Q: What does AM05 give for Co2Zn2Ga (100) in P4/mbm (11.8 Å thick film) (remark: doubtful: it includes the strain energy of another functional's geometry)?
A: The surface energy is 2.28 J/m2.

Q: What does N12-SX give for SrSiAs2 (110) in I-42d (5.0 Å thick film) (remark: doubtful: it includes the strain energy of another functional's geometry)?
A: The surface energy is 0.52 J/m2.

Q: What does MACE-MPA-0 (machine-learned potential) give for ordered Ba0.5Sr0.5Te (110) in P4/mmm (17.0 Å thick film)?
A: The surface energy is 0.25 J/m2.

Q: What does MEAM (force field) give for Pd5Cu4 (110) in I4/mmm (17.0 Å thick film)?
A: The surface energy is 1.62 J/m2.

Task: estimate the PET-MAD-S 1.6 (machine-learned potential) result for Ca2Pd6Ga (001) in C2/m (5.9 Å thick film).
Answer: surface energy 1.08 J/m2

Q: What does MACE-MPA-0 (machine-learned potential) give for RbTlI2 (11-20) in R3m (9.8 Å thick film)?
A: The surface energy is 0.13 J/m2.

Task: estimate the HSE result for Sc5IrNi4 (110) in P4/mmm (4.4 Å thick film) (remark: doubtful: it includes the strain energy of another functional's geometry).
Answer: surface energy 1.37 J/m2

Task: estimate the MS0 result for AuAg4Al (010) in Cmmm (12.5 Å thick film) (remark: doubtful: it includes the strain energy of another functional's geometry).
Answer: surface energy 1.04 J/m2

Task: estimate the PET-MAD-S 1.6 (machine-learned potential) result for Sn3P4 (11-20) in R-3m (6.1 Å thick film).
Answer: surface energy 0.53 J/m2

Task: estimate the GGA-PBEsol result for the (110) surface of Sc2AgGa in P4/mmm (7.0 Å film).
Answer: surface energy 1.34 J/m2

Task: estimate the MS0 result for Be3ZnO4 (100) in I-42m (10.0 Å thick film) (remark: doubtful: it includes the strain energy of another functional's geometry).
Answer: surface energy 3.10 J/m2

Task: estimate the PET-OMat-S (machine-learned potential) result for the (100) surface of HfPdCu in I4mm (8.4 Å film).
Answer: surface energy 2.11 J/m2

Task: estimate the GGA-PBEsol result for the (101) surface of Fe4Zn3 in I4/mmm (8.6 Å film).
Answer: surface energy 2.15 J/m2

Q: What does vdW-DF3-opt1 give for the (100) surface of ZrWGe in Pnma (14.0 Å film) (remark: doubtful: it includes the strain energy of another functional's geometry)?
A: The surface energy is 3.04 J/m2.

Task: estimate the GGA-PBEsol result for Ti3GaC (100) in P4/mbm (8.7 Å thick film).
Answer: surface energy 2.50 J/m2

Task: estimate the SCAN result for the (0001) surface of hexagonal YH3O3 in P63/m (3.5 Å film) (remark: doubtful: it includes the strain energy of another functional's geometry).
Answer: surface energy 0.35 J/m2

Q: What does rMS-RPBEl give for Mg2GaAl2 (001) in P2/m (13.8 Å thick film) (remark: doubtful: it includes the strain energy of another functional's geometry)?
A: The surface energy is 0.93 J/m2.

Q: What does N12 give for the (11-20) surface of KLiTlSb in R3m (4.7 Å film) (remark: doubtful: it includes the strain energy of another functional's geometry)?
A: The surface energy is 0.27 J/m2.

Q: What does SCAN+rVV10 give for Au6GeBi2 (0001) in P-3m1 (5.8 Å thick film) (remark: doubtful: it includes the strain energy of another functional's geometry)?
A: The surface energy is 0.77 J/m2.

Q: What does PET-OMat-S (machine-learned potential) give for cobalt phosphosulfide (010) in P21/c (13.4 Å thick film)?
A: The surface energy is 1.19 J/m2.

Q: What does vdW-DF3-opt2 give for TiNb5Mo6 (001) in Immm (13.5 Å thick film) (remark: doubtful: it includes the strain energy of another functional's geometry)?
A: The surface energy is 2.81 J/m2.

Task: estimate the r²SCAN result for CaMgLa2 (110) in P4mm (13.0 Å thick film).
Answer: surface energy 0.67 J/m2

Q: What does HSE03 give for ordered Pt3Ge1.5Si0.5 (010) in Amm2 (5.2 Å thick film) (remark: doubtful: it includes the strain energy of another functional's geometry)?
A: The surface energy is 1.24 J/m2.

Task: estimate the r²SCAN result for Ca2Pt2In (010) in C2/c (11.3 Å thick film).
Answer: surface energy 0.96 J/m2

Task: estimate the LDA result for CuIn6Sb2 (10-10) in P-62m (6.8 Å thick film) (remark: doubtful: it includes the strain energy of another functional's geometry).
Answer: surface energy 0.50 J/m2

Task: estimate the r²SCAN result for the (010) surface of LaPdAuSn2 in P21/m (4.6 Å film).
Answer: surface energy 0.91 J/m2

Q: What does rev-vdW-DF2 give for La2Ru2Al (100) in Immm (8.0 Å thick film) (remark: doubtful: it includes the strain energy of another functional's geometry)?
A: The surface energy is 1.30 J/m2.

Task: estimate the HSE result for the (100) surface of NbZnGa in P4/nmm (9.2 Å film) (remark: doubtful: it includes the strain energy of another functional's geometry).
Answer: surface energy 2.07 J/m2

Q: What does r²SCAN+SOC give for ZrNb2Mo (110) in P4/mmm (9.1 Å thick film)?
A: The surface energy is 2.03 J/m2.

Q: What does r²SCAN give for Al4P2AsSb (11-20) in P3m1 (4.0 Å thick film)?
A: The surface energy is 0.60 J/m2.

Q: What does GGA-PBEsol give for SmSeO3Cl (010) in Pnma (3.6 Å thick film)?
A: The surface energy is 0.38 J/m2.

Q: What does LDA give for ordered BaS0.2Se0.8 (100) in Immm (9.2 Å thick film) (remark: doubtful: it includes the strain energy of another functional's geometry)?
A: The surface energy is 0.71 J/m2.